Calculated properties

r2SCAN meta-GGA run on aluminum tin sulfide Al₂Sn₂S₅ (space group Pna2₁, No. 33) (remark: signs depend on the cell's orientation) finished: bare electronic contribution to r33 = -1.72 pm/V, bare electronic contribution to r23 = -1.09 pm/V, bare electronic contribution to r42 = -0.99 pm/V, bare electronic contribution to r51 = 0.08 pm/V, bare electronic contribution to r13 = 0.09 pm/V
r2SCAN meta-GGA run on yttrium orthoaluminate (space group Pmc2₁, No. 26) (remark: signs depend on the cell's orientation) finished: bare electronic contribution to r33 = -0.25 pm/V, bare electronic contribution to r23 = 0.02 pm/V, bare electronic contribution to r13 = 0.15 pm/V, bare electronic contribution to r51 = 0.16 pm/V, bare electronic contribution to r42 = 0.02 pm/V